According to DFT (LDA), the (11-20) surface of In2NAs (R3m) (7.7 Å film) (remark: doubtful: it includes the strain energy of another functional's geometry) has a surface energy of 0.5 J/m^2.
At the DFT (r2SCAN) level, the HfTiSi₄ (010) surface (Amm2) (5.4 Å thick layer) shows a surface energy of 2.2 J/m^2.